Simulation summary

| crystal | space group | system | theory | ρ [g/cm^3] | cohesive energy of the solid [eV per atom] | electronic density of states at the Fermi level N(E_F) [per eV per atom] |
|---|---|---|---|---|---|---|
| orthorhombic As2GeSc5 | Pnma | non-spin-polarized | r²SCAN+rVV10 | 4.67 | 5.03 | 0.818 |